DFT results

baddeleyite-type HfO2, (Cu_i–Si_Hf) defect complex, charge +2, spin 1/2, about C1 symmetry by r²SCAN on HSE06 geometries => net spin on all the Cu atoms 0.60 electrons, net spin on all the Hf atoms -0.01 electrons, net spin on all the O atoms 0.41 electrons, net spin on all the Si atoms 0.00 electrons